Calculated properties

[HSE06-D3(BJ)//r²SCAN+rVV10] α-cristobalite SiO2(101) with 4.9 single silanols per nm², reaction O-Al(NMe2)2* + H2O → O-Al(NMe2)(OH)* + HNMe2 (co-reactant's ligand exchange; following O-H* + Al(NMe2)3 → O-Al(NMe2)2* + HNMe2; the grafted Al is bonded to one O and one OH of the surface), 1.63 nm² cell (remark: not checked against measurements): overall reaction energy at the most favourable site found (isolated reactants → isolated products) = -0.55 eV, pre-desorption reaction energy E_rxn (vs. separated reactants) = -1.80 eV